DFT results

Crystal & Symmetry & Functional & Bulk elastic modulus [GPa] \\
\hline
CCo2P2Sr2 & C2/m & r2SCAN meta-GGA & 78 \\
Li3Nd2(BO3)3 & P21/c & r2SCAN meta-GGA & 111 \\
ScZr2 & Cmcm & r2SCAN meta-GGA & 82 \\
Cu2AsSe2S & Cmc21 & r2SCAN meta-GGA & 52 \\
Pd6PtSi & R-3 & r2SCAN meta-GGA & 172 \\
Ca15Sr & P4/mmm & r2SCAN meta-GGA & 17 \\
Al2Au4ScZn & R-3m & r2SCAN meta-GGA & 116 \\
K3O8V & I-42m & r2SCAN meta-GGA & 40 \\